Within RPBE//r2SCAN+rVV10, the reaction AsH3(g) → AsH2* + H* (dissociative adsorption) at the two atoms of one dimer (bare Si and bare Si) on Si(001)-(2×1):Cl surface, apart from the reacting sites (slab model with a 2.36 nm² lateral cell) (remark: r2SCAN+rVV10 missed its lab check on barriers) is found to have a barrier height referenced to the adsorbed state of 0.50 eV, a transition-state energy relative to the separated reactants of -0.01 eV and an activation energy of the reverse reaction of 1.90 eV.